DFT results

With HSE06, we obtain for H interstitial near the amorphous Al<sub>2</sub>O<sub>3</sub>/amorphous SiO<sub>2</sub> interface (host a-SiO<sub>2</sub>, depth from interface 2: 3.5 Å, bonded neighbors: 1 O at q = +1, 2 Al at q = -1) (remark: one site in one model; a metastable level; its depth differs with its charge; this method missed its lab check; includes rebonding) a vertical transition level relative to the a-Al<sub>2</sub>O<sub>3</sub> valence band maximum, q = -1 → 0 of -0.10 eV, a Franck-Condon relaxation energy in charge state 0 after the vertical transition from -1 of 2.37 eV and an offset ΔQ of the potential energy minima in the configuration coordinate diagram, 0/-1 of 13.9 amu^½ Å.